DFT results

Task: estimate the r²SCAN result for Li8NbO6 (P-1).
Answer: rigidity modulus 67.0 GPa, E 166 GPa, Poisson's ratio σ 0.24, density ρ 3.13 g/cm³, bulk modulus 105 GPa and universal anisotropy 0.46